We ran HSE06//r2SCAN+rVV10 on restructured clean β-Si3N4(0001) after N-to-F exchange of 0.7 N nm⁻² at 3 F per N removed (1.50 nm² slab cell) (remark: a rebuilt layer, which a real surface needn't reach) and found that its valence band maximum of the slab's upper half relative to vacuum is -7.27 eV and its lowest unoccupied state in the upper half of the slab, referenced to the vacuum level is -3.18 eV.
When (0001)-oriented α-quartz SiO2 with 2 Cl in place of each of 3.5 O atoms per nm² of its originally bare, siloxane-bridged surface (1.44 nm² slab cell) is calculated with HSE06//r2SCAN+rVV10 (remark: a rebuilt layer, which a real surface needn't reach), the valence band maximum of the slab's upper half relative to vacuum is -9.30 eV and the lowest unoccupied state in the upper half of the slab, referenced to the vacuum level is -1.57 eV.
We ran r2SCAN+rVV10 on a Si0.5Ge0.5(100)-(2×1) slab with every dimer atom bonded to a single H (1.23 nm² slab cell) (remark: one random arrangement of the alloy) and found that its valence band maximum of the slab's upper half relative to vacuum is -5.04 eV and its lowest unoccupied state in the upper half of the slab, referenced to the vacuum level is -3.58 eV.
We ran r2SCAN+rVV10 on initially bare AlN(10-10), after adsorbing 4.3 H per nm² (0.93 nm² cell) and found that its valence band maximum of the slab's upper half relative to vacuum is -6.27 eV and its lowest unoccupied state in the upper half of the slab, referenced to the vacuum level is -2.45 eV.
When the initially bare amorphous Al2O3 surface at an adsorbed HF coverage of 7.2 nm⁻² (1.11 nm² slab cell) is calculated with r2SCAN+rVV10 (remark: a rebuilt layer, which a real surface needn't reach; one patch of a glass that a learned potential made), the valence band maximum of the slab's upper half relative to vacuum is -7.92 eV and the lowest unoccupied state in the upper half of the slab, referenced to the vacuum level is -3.25 eV.
When restructured clean m-HfO2(001) after adsorption of 5.7 HF molecules per nm² (1.05 nm² slab cell) is calculated with r2SCAN+rVV10 (remark: a rebuilt layer, which a real surface needn't reach), the valence band maximum of the slab's upper half relative to vacuum is -7.92 eV and the lowest unoccupied state in the upper half of the slab, referenced to the vacuum level is -2.87 eV.
When 4H-SiC(0001), with one H on each top Si atom, after adsorbing 2.0 H per nm² (0.98 nm² cell) is calculated with HSE06//r2SCAN+rVV10 (remark: a rebuilt layer, which a real surface needn't reach; on the hexagonally stacked one of this polytype's two terraces; r2SCAN+rVV10 missed its lab check on level shifts), the valence band maximum of the slab's upper half relative to vacuum is -6.73 eV and the lowest unoccupied state in the upper half of the slab, referenced to the vacuum level is -3.07 eV.
When initially bare InP(110), after adsorbing 2.7 H per nm² (1.47 nm² cell) is calculated with HSE06//r2SCAN+rVV10 (remark: r2SCAN+rVV10 missed its lab check on level shifts), the valence band maximum of the slab's upper half relative to vacuum is -5.55 eV and the lowest unoccupied state in the upper half of the slab, referenced to the vacuum level is -3.67 eV.
When initially bare bixbyite Y2O3(111), after adsorbing 3.1 HCl per nm² (1.94 nm² cell) is calculated with r2SCAN+rVV10 (remark: a rebuilt layer, which a real surface needn't reach), the valence band maximum of the slab's upper half relative to vacuum is -6.29 eV and the lowest unoccupied state in the upper half of the slab, referenced to the vacuum level is -1.74 eV.
We ran HSE06//r2SCAN+rVV10 on OH-covered m-ZrO2(-111) with 4.5 nm⁻² bridge-bonded OH, after one-for-one F-for-OH exchange of 1.5 OH nm⁻² (1.33 nm² slab cell) and found that its valence band maximum of the slab's upper half relative to vacuum is -7.37 eV and its lowest unoccupied state in the upper half of the slab, referenced to the vacuum level is -1.87 eV.
We ran r2SCAN+rVV10 on bare rutile SnO2(110) (1.29 nm² cell) (remark: sensitive to the slab's thickness) and found that its valence band maximum of the slab's upper half relative to vacuum is -7.85 eV and its lowest unoccupied state in the upper half of the slab, referenced to the vacuum level is -6.41 eV.
When initially bare bixbyite In2O3(111), after replacing 5.1 O per nm² by S (1.78 nm² slab cell) is calculated with r2SCAN+rVV10, the valence band maximum of the slab's upper half relative to vacuum is -6.72 eV and the lowest unoccupied state in the upper half of the slab, referenced to the vacuum level is -4.36 eV.
When anatase TiO2 (001), hydroxylated with 4.7 terminal OH per nm², at a HCl coverage of 4.7 per nm² (1.28 nm² slab cell) is calculated with HSE06//r2SCAN+rVV10, the valence band maximum of the slab's upper half relative to vacuum is -8.85 eV and the lowest unoccupied state in the upper half of the slab, referenced to the vacuum level is -5.39 eV.
When hydroxylated β-Ga2O3(010) (5.8 terminal and 5.8 bridging OH/nm²) after adsorption of 1.5 HCl/nm² (1.37 nm² slab cell) is calculated with r2SCAN+rVV10, the valence band maximum of the slab's upper half relative to vacuum is -7.03 eV and the lowest unoccupied state in the upper half of the slab, referenced to the vacuum level is -3.53 eV.
When a rearranged form of hydroxylated hexagonal La2O3(0001), with OH, after replacing 10.0 OH per nm² by Br (1.20 nm² cell) is calculated with r2SCAN+rVV10 (remark: a rebuilt layer, which a real surface needn't reach), the valence band maximum of the slab's upper half relative to vacuum is -7.23 eV and the lowest unoccupied state in the upper half of the slab, referenced to the vacuum level is -3.15 eV.
When initially clean GaN(10-10) with 4.1 adsorbed HCl molecules per nm² (0.99 nm² slab cell) is calculated with r2SCAN+rVV10, the valence band maximum of the slab's upper half relative to vacuum is -7.29 eV and the lowest unoccupied state in the upper half of the slab, referenced to the vacuum level is -4.15 eV.
We ran HSE06//r2SCAN+rVV10 on initially bare MgO(100) after substitution of 5.7 O per nm², each by 2 F (1.41 nm² slab cell) (remark: a rebuilt layer, which a real surface needn't reach) and found that its valence band maximum of the slab's upper half relative to vacuum is -6.49 eV and its lowest unoccupied state in the upper half of the slab, referenced to the vacuum level is -1.18 eV.
We ran HSE06//r2SCAN+rVV10 on initially bare Ge(100), with buckled dimers (p(2×2)), after adsorbing 7.8 Br per nm² (1.28 nm² cell) (remark: a rebuilt layer, which a real surface needn't reach; r2SCAN+rVV10 missed its lab check on level shifts) and found that its valence band maximum of the slab's upper half relative to vacuum is -6.40 eV and its lowest unoccupied state in the upper half of the slab, referenced to the vacuum level is -5.01 eV.
When initially bare α-MoO3(010) with 10.8 × 10¹⁴ O atoms/cm² each replaced by 2 F (1.29 nm² slab cell) is calculated with HSE06//r2SCAN+rVV10 (remark: a rebuilt layer, which a real surface needn't reach; the slab may be too thin), the valence band maximum of the slab's upper half relative to vacuum is -9.35 eV and the lowest unoccupied state in the upper half of the slab, referenced to the vacuum level is -5.97 eV.
When pristine a-InGaZnO4 after substitution of S for 1.7 O/nm² (1.16 nm² slab cell) is calculated with r2SCAN+rVV10 (remark: one patch of a glass that a learned potential made), the valence band maximum of the slab's upper half relative to vacuum is -7.07 eV and the lowest unoccupied state in the upper half of the slab, referenced to the vacuum level is -5.32 eV.
When the clean wurtzite ZnO(10-10) surface (1.34 nm² slab cell) is calculated with HSE06//r2SCAN+rVV10, the valence band maximum of the slab's upper half relative to vacuum is -6.70 eV and the lowest unoccupied state in the upper half of the slab, referenced to the vacuum level is -4.17 eV.